DFT results

According to r2SCAN+rVV10, the CsNi2P2 (001) surface (#139) (without spin polarization) has an E_surf of 0.51 J/m2.
At the r2SCAN+rVV10 level, the FeTiTe (110) surface (#216) (without spin polarization) shows an E_surf of 1.89 J/m2.